{"compound": "aqueous cleavage of the Si-H bond of Si(BH3⁻)(SiH3)(OH)-H (a cluster model of silicon with boron) by HF2⁻", "system": "3 further explicit waters, etchant at 1 mol/L, direct path with no adduct", "method": "DLPNO-CCSD(T)/CBS//B3LYP-D4 plus ωB97M-V/SMD solvation", "remark": "this method missed its lab check; continuum solvation is poor at so high a charge", "ΔG of the reactant complex vs. separated reactants (25 °C) [kJ/mol]": 28.0, "free energy change at 25 °C from the separate reactants to the transition state for Si-F bond making, Si-H bond breaking and H transfer [kJ/mol]": 108.2, "G(product complex) − G(separated reactants) at 25 °C [kJ/mol]": -63.8}
{"compound": "alpha-quartz SiO2", "space_group": "#154", "system": "fluorine–fluorine defect pair (F_i–F_i), charge -1, spin 1/2, about C1 symmetry, nucleus: F with 1 Si at 1.66 Å, part of the defect, 3.49 Å from the atom with the most spin", "method": "DD-PBE0 on HSE06 geometries", "remark": "this charge is never the stable one; HSE06, which gave the structure, may spread the hole too far", "Fermi contact hyperfine constant for ¹⁹F [MHz]": -0.34, "anisotropic hf coupling A_aniso of ¹⁹F (A∥ = A_iso + 2A_aniso) [MHz]": 9.84, "local spin population from Voronoi analysis [electrons]": 0.004}
{"compound": "substitutional Cl at the Al site of the Σ5 (210)[001] symmetric tilt grain boundary in CsCl-type NiAl", "system": "one solute atom per 0.73 nm²", "method": "RPBE", "remark": "not checked against measurements; a lower, rearranged form isn't counted", "Rice-Wang ΔW_sep per solute, most favorable free-surface site on either side of the fracture (< 0 embrittling) [eV]": -3.29}
{"compound": "a-InGaZnO4 (cooling rate 3 K/ps)", "system": "Ga atom (bonded to 5 O; 3.71 Å from the defect) at an O vacancy (charge +2; the missing O was bonded to 2 Ga and 1 Zn; nearest metals Ga at 1.9 Å, Ga at 2.0 Å, Zn at 2.7 Å, Zn at 2.8 Å and Zn at 3.2 Å)", "method": "r²SCAN", "remark": "not checked against measurements; a learned potential made the glass; without the cell's charged background, about 0.2 eV higher per unit of positive charge; with the core hole its sign may differ", "initial-state chemical shift of the Ga 1s binding energy from its mean in the defect-free film [eV]": 0.33, "initial-state contribution to the Ga 1s binding energy shift, referenced to the same atom with no defect present [eV]": 0.01}
{"compound": "NO2 + H⁺ dissociation channel of isolated HONO⁺", "system": "parent molecule: nitrous acid", "method": "ωB97M-V//ωB97X-D3(BJ)", "remark": "not checked against measurements", "dissociation energy D_0 [eV]": 5.98}
{"compound": "gas-phase dissociative electron attachment e⁻ + SnCl3(OiPr) → SnCl2(OiPr) + Cl⁻", "method": "B2GP-PLYP-D3(BJ)//ωB97X-D3(BJ)", "remark": "not checked against measurements", "thermodynamic threshold (T = 0 K) [eV]": 0.03}
{"compound": "the reaction SiClN(C(CH3)(NCH3))(CH3)* → Me-amd* + SiCl* on Si-terminated CoSi2(111)", "system": "Me-amd: N,N'-dimethylacetamidinate", "method": "r2SCAN+rVV10//rev-vdW-DF2", "remark": "not checked against measurements", "Δ_rE for separately adsorbed species [eV]": -0.04}
{"compound": "polar orthorhombic (Pca21) Hf0.5Zr0.5O2 with Ga on 6.25% of the cation sites and compensating vacancies on 1.56% of the O sites", "system": "clamped to the polar phase's (001) plane at -3% biaxial strain, in its own lowest orientation, one quasi-random Hf15Zr15Ga2O63 cell", "method": "r²SCAN", "remark": "not checked against measurements", "pseudocubic lattice parameter, shortest axis [Å]": 4.887, "length of the middle pseudocubic axis [Å]": 5.106, "longest edge of the pseudocubic cell [Å]": 5.318}
{"compound": "4H-SiC", "system": "aluminum interstitial (Al_i), in the growth that favours it most, with chemical potentials relative to the elements of 0 eV for Al", "method": "r2SCAN with HSE06 band edges", "remark": "a lower state may be missing; not checked against measurements", "energy of formation for net charge +2 with the electron chemical potential at the VBM [eV]": 3.63, "energy of formation for net charge +1 with the electron chemical potential at the VBM [eV]": 5.93}
{"compound": "cyclo[CH2CH2CH2CHCH] adsorbed on δ-phase Ni2Si(100) with Ni termination (axes b < a < c)", "method": "rev-vdW-DF2", "remark": "this method missed its lab check on binding energies", "harmonic ΔG_ads at 200 °C, 10 Pa [eV]": -0.25, "harmonic ΔG_ads at 300 °C, 10 Pa [eV]": 0.02, "harmonic ΔG_ads at 400 °C, 10 Pa [eV]": 0.28}
{"compound": "Na_i in amorphous TiSi2O6", "system": "charge +1, mean over cells' lowest sites", "method": "r²SCAN", "remark": "a learned potential made the glass", "Bader charge of Na [e]": 0.92, "total magnetization [Bohr magnetons]": 0}
{"compound": "H⁻ + IrF3 dissociation channel of isolated IrHF3⁻", "method": "ωB97M-V//ωB97X-D3(BJ)", "remark": "not checked against measurements", "dissociation energy D_0 [eV]": 5.48}
{"compound": "tetragonal Os2Al3", "space_group": "#139", "system": "Al randomly substituted for Os, 6.0 per 100 lattice sites, or 15% of the Os sites", "method": "r2SCAN on PBEsol geometries", "density of states at the Fermi level [states/(eV atom)]": 0.27}
{"compound": "gaseous SiCl3", "system": "name: silicon trichloride", "method": "binary-encounter-Bethe (BEB) theory on Hartree-Fock orbitals with an ωB97M-V threshold", "remark": "not checked against measurements", "ionization rate constant K_iz for Maxwellian electrons at T_e = 2 eV [m³/s]": 2.4e-16, "ionization rate constant K_iz for Maxwellian electrons at T_e = 3 eV [m³/s]": 2e-15, "ionization rate constant K_iz for Maxwellian electrons at T_e = 5 eV [m³/s]": 1.4e-14, "ionization rate constant K_iz for Maxwellian electrons at T_e = 10 eV [m³/s]": 8e-14}
{"compound": "TiCl4 adsorbed on fluorinated α-Al2O3(0001), with 15.3 bridging F per nm²", "system": "coverage 0.73 per nm², intact", "method": "RPA+rSE@PBEsol//r2SCAN+rVV10", "remark": "not checked against measurements", "adsorption energy E_ads (negative = exothermic) [eV]": -0.30}
{"compound": "indium vacancy with 3 incorporated hydrogen atoms near the interface of amorphous Al2O3 on amorphous In3GaZn2O8", "system": "2.3 Å into the amorphous In3GaZn2O8 from interface 1", "method": "r²SCAN", "remark": "one site in one model; not checked against measurements", "ΔE_pass relative to H2 molecules, E_F at mid-gap of a-In3GaZn2O8 (negative = exothermic) [eV]": -6.58}